DFT results

* molybdenum dichloride dioxide (MoO2Cl2) [Cc], freestanding sheet, 2 ML: r2SCAN+rVV10 (remark: doubtful) reciprocal of the direction-averaged inverse hole effective mass 6.462 m_0
* TaW2Mo [Imm2]: r2SCAN DOS near E_F (about ±0.4 eV) 0.397 states/eV per atom
* (100)-oriented Sc5GeSe5 surface [C2/m], thickness t = 11.4 Å: PBEsol surface formation energy 1.3 J/m^2
* (010)-oriented InAuZrTe3 surface [P21/m], thickness t = 8.1 Å: HISS calculated band gap E_g 1.1 eV